Calculated properties

Y3Pt5Cu2 in P4/mbm was studied in DFT (r2SCAN), where its absorptive part of the interband relative permittivity at 0.5 eV equals 86, its absorptive part of the interband relative permittivity at 0.75 eV equals 64, its absorptive part of the interband relative permittivity at 1 eV equals 42, its absorptive part of the interband relative permittivity at 1.25 eV equals 28, its absorptive part of the interband relative permittivity at 1.5 eV equals 26 and its absorptive part of the interband relative permittivity at 2 eV equals 17.
Within r²SCAN+rVV10, BaSr2Zn2Ga2 in R-3m is found to have an absorptive part of the interband relative permittivity at 0.5 eV of 37, an absorptive part of the interband relative permittivity at 0.75 eV of 32, an absorptive part of the interband relative permittivity at 1 eV of 31, an absorptive part of the interband relative permittivity at 1.25 eV of 30, an absorptive part of the interband relative permittivity at 1.5 eV of 20 and an absorptive part of the interband relative permittivity at 2 eV of 8.1.
Within DFT (r2SCAN), ScMg4Pd15 in P4/mmm is found to have an absorptive part of the interband relative permittivity at 3 eV of 10 and an absorptive part of the interband relative permittivity at 5 eV of 5.3.
Within DFT (r2SCAN), Sc2ZrAuN in P4/mmm is found to have an absorptive part of the interband relative permittivity at 0.5 eV of 31, an absorptive part of the interband relative permittivity at 0.75 eV of 19, an absorptive part of the interband relative permittivity at 1 eV of 17, an absorptive part of the interband relative permittivity at 1.25 eV of 17, an absorptive part of the interband relative permittivity at 1.5 eV of 15 and an absorptive part of the interband relative permittivity at 2 eV of 16.
ScCo2AlC in Cmcm was studied in DFT (r2SCAN), where its absorptive part of the interband relative permittivity at 3 eV equals 11 and its absorptive part of the interband relative permittivity at 5 eV equals 8.8.
Within DFT (r2SCAN), Ba2Au4Zn3Al in P-4m2 is found to have an absorptive part of the interband relative permittivity at 0.5 eV of 94, an absorptive part of the interband relative permittivity at 0.75 eV of 51, an absorptive part of the interband relative permittivity at 1 eV of 39, an absorptive part of the interband relative permittivity at 1.25 eV of 26, an absorptive part of the interband relative permittivity at 1.5 eV of 23 and an absorptive part of the interband relative permittivity at 2 eV of 16.
Within DFT (r2SCAN), Mg5VRh6 in Cmmm is found to have an absorptive part of the interband relative permittivity at 0.5 eV of 67, an absorptive part of the interband relative permittivity at 0.75 eV of 39, an absorptive part of the interband relative permittivity at 1 eV of 25, an absorptive part of the interband relative permittivity at 1.25 eV of 24, an absorptive part of the interband relative permittivity at 1.5 eV of 26 and an absorptive part of the interband relative permittivity at 2 eV of 27.
Sr3Zn2Ga2 in C2/m was studied in DFT (r2SCAN), where its absorptive part of the interband relative permittivity at 0.5 eV equals 49, its absorptive part of the interband relative permittivity at 0.75 eV equals 28, its absorptive part of the interband relative permittivity at 1 eV equals 20, its absorptive part of the interband relative permittivity at 1.25 eV equals 20, its absorptive part of the interband relative permittivity at 1.5 eV equals 19 and its absorptive part of the interband relative permittivity at 2 eV equals 13.
Within DFT (r2SCAN), Ca3PdGe3 in Cmcm is found to have an absorptive part of the interband relative permittivity at 0.5 eV of 5.3, an absorptive part of the interband relative permittivity at 0.75 eV of 15, an absorptive part of the interband relative permittivity at 1 eV of 25, an absorptive part of the interband relative permittivity at 1.25 eV of 28, an absorptive part of the interband relative permittivity at 1.5 eV of 23 and an absorptive part of the interband relative permittivity at 2 eV of 15.
Y5Rh2Pt2 in Cmce was studied in DFT (r2SCAN), where its absorptive part of the interband relative permittivity at 0.5 eV equals 74, its absorptive part of the interband relative permittivity at 0.75 eV equals 48, its absorptive part of the interband relative permittivity at 1 eV equals 41, its absorptive part of the interband relative permittivity at 1.25 eV equals 32, its absorptive part of the interband relative permittivity at 1.5 eV equals 29 and its absorptive part of the interband relative permittivity at 2 eV equals 17.
Within DFT (r2SCAN), LaRh3Sb in Cmcm is found to have an absorptive part of the interband relative permittivity at 3 eV of 15 and an absorptive part of the interband relative permittivity at 5 eV of 8.8.
Fe2AlB2 MAB phase was studied in DFT (r2SCAN), where its absorptive part of the interband relative permittivity at 0.5 eV equals 13, its absorptive part of the interband relative permittivity at 0.75 eV equals 11, its absorptive part of the interband relative permittivity at 1 eV equals 9.8, its absorptive part of the interband relative permittivity at 1.25 eV equals 12, its absorptive part of the interband relative permittivity at 1.5 eV equals 19 and its absorptive part of the interband relative permittivity at 2 eV equals 15.
Sc2SiSe in R-3m was studied in DFT (r2SCAN), where its absorptive part of the interband relative permittivity at 3 eV equals 9.9 and its absorptive part of the interband relative permittivity at 5 eV equals 7.8.
Ti5Ni4Ir in P4/mmm was studied in DFT (r2SCAN), where its absorptive part of the interband relative permittivity at 0.5 eV equals 90, its absorptive part of the interband relative permittivity at 0.75 eV equals 64, its absorptive part of the interband relative permittivity at 1 eV equals 36, its absorptive part of the interband relative permittivity at 1.25 eV equals 22, its absorptive part of the interband relative permittivity at 1.5 eV equals 17 and its absorptive part of the interband relative permittivity at 2 eV equals 11.
Ca4Pd in I4_1/amd was studied in DFT (r2SCAN), where its absorptive part of the interband relative permittivity at 3 eV equals 2.0 and its absorptive part of the interband relative permittivity at 5 eV equals 2.4.
Within DFT (r2SCAN), La2RuZn16 in R3m is found to have an absorptive part of the interband relative permittivity at 0.5 eV of 118, an absorptive part of the interband relative permittivity at 0.75 eV of 73, an absorptive part of the interband relative permittivity at 1 eV of 54, an absorptive part of the interband relative permittivity at 1.25 eV of 39, an absorptive part of the interband relative permittivity at 1.5 eV of 33 and an absorptive part of the interband relative permittivity at 2 eV of 25.